Calculated properties

Calculations on Lu(Ti) (site 3 of 3) in Ba2O13Ti6 (C2/m, no. 12) (1 out of 12) with vdW-DF-cx (remark: doubtful: it includes the strain energy of another functional's geometry) yield a substitution energy E_sub of -0.59 eV.
Calculations on Al(Ge) in Ge3Y5 (P6_3/mcm, no. 193) (1 out of 12) with r2SCAN yield a substitution energy E_sub of 1.55 eV.
With MACE-MPA-0 (machine-learned potential), we obtain for Zn(Li) in ordered K0.5Li0.5CuBr2 (I222, no. 23) (1 out of 4) (remark: doubtful: it relaxed to a cell whose proportions differ from the given one's by over 8%) a substitution energy E_sub of 1.99 eV.
Calculations on Cd(Mg) (site 2 of 3) in BaCa2Mg9 (C2/m, no. 12) (1 out of 27) with PET-OMat-S (machine-learned potential) yield a substitution energy E_sub of -0.36 eV.
With PET-OMAD-S (machine-learned potential), we obtain for Ge(Si) (site 2 of 3) in Ir3RuSi4Y2 (P-4m2, no. 115) (1 out of 16) a substitution energy E_sub of 0.67 eV.
With LDA, we obtain for Pb substituting for Ge in orthorhombic CuGeO3 (Pmma) (1 in 8) (remark: not the ground state; doubtful: it includes the strain energy of another functional's geometry) a substitution energy E_sub of 3.06 eV.
With N12, we obtain for Re(Ge) in LiNbO3-type zinc metagermanate (1 out of 8) (remark: doubtful: it includes the strain energy of another functional's geometry) a substitution energy E_sub of 2.39 eV.
With PBEsol, we obtain for Ga substituting for Al (next to 6 Ag, 7 Al and 1 Y) in YAg5Al7 (C2) (1 in 14) a substitution energy E_sub of -0.02 eV.
With r2SCAN, we obtain for Ti(Al) (next to 1 As and 3 Sb) in ordered AlP0.25As0.25Sb0.5 (P3m1, no. 156) (1 out of 36) (remark: doubtful: the run may have ended in a false, metastable or unconverged electronic or spin state) a substitution energy E_sub of 1.02 eV.
Calculations on Cd substituting for In in a sheet of InGaSeTe (1 in 9) with r2SCAN (remark: doubtful) yield a substitution energy E_sub of 0.69 eV.
With PET-MAD-S 1.6 (machine-learned potential), we obtain for S substituting for P (next to 4 Al) in In2Al3P2As3 (Cm) (1 in 6) a substitution energy E_sub of -0.21 eV.
Calculations on Mn(Cr) in Ba3Cr2O8 (barium chromate(V)) (R-3m, no. 166) (1 out of 4) with r2SCAN (remark: doubtful: it includes the strain energy of another functional's geometry) yield a substitution energy E_sub of 0.78 eV.
With HSE06, we obtain for P substituting for Ge in Y4SiGeS2 (I-4m2) (1 in 4) (remark: doubtful: it includes the strain energy of another functional's geometry) a substitution energy E_sub of -2.00 eV.
Calculations on substitutional vanadium on the Zr site in Hf3N8NbZr3 (R-3m, no. 166) (1 out of 6) with r2SCAN (remark: doubtful) yield a substitution energy E_sub of 1.61 eV.
With MACE-MPA-0 (machine-learned potential), we obtain for Hg(Ga) (site 4 of 6) in AlAsGa3N3 (Pm, no. 6) (1 out of 12) a substitution energy E_sub of 2.21 eV.
Calculations on Hf(Ta) in MnRh6Ta (P4/mmm, no. 123) (1 out of 4) with PBEsol yield a substitution energy E_sub of -0.34 eV.